| formula | symmetry | method | result |
|---|---|---|---|
| BaMoO3(SeO3) | P21/c | r2SCAN | √⟨u_a²⟩ of Se at 298 K 0.081 Å; root mean square displacement (RMSD) of Se along the crystallographic b axis at 298 K 0.084 Å; root-mean-square displacement of selenium along the c axis at 298 K 0.099 Å; √⟨u_a²⟩ of O at 298 K 0.119 Å; root mean square displacement (RMSD) of O along the crystallographic b axis at 298 K 0.111 Å; root-mean-square displacement of oxygen along the c axis at 298 K 0.118 Å |
| monoclinic Ca₂MgMnSe₄ | P2/m, #10 | r2SCAN | √⟨u_a²⟩ of Ca at 298 K 0.100 Å; root mean square displacement (RMSD) of Ca along the crystallographic b axis at 298 K 0.094 Å; root-mean-square displacement of calcium along the c axis at 298 K 0.095 Å; √⟨u_a²⟩ of Mg at 298 K 0.111 Å; root mean square displacement (RMSD) of Mg along the crystallographic b axis at 298 K 0.111 Å; root-mean-square displacement of magnesium along the c axis at 298 K 0.113 Å |